First-principles data

PBEsol on HSE06 geometries run on tetragonal SrTiO3, Ag_Ti, charge 0, spin 1/2, about C1 symmetry, nucleus: Sr with 12 O at 2.57 to 2.95 Å, 3.39 Å from the atom with the most spin, mean of 2 alike (remark: this charge is never the stable one; some of the distortion may be the host's own) finished: quadrupole coupling eQVzz/h of ⁸⁷Sr = 10.3 MHz, net spin on the atom (in its Voronoi cell) = -0.001 electrons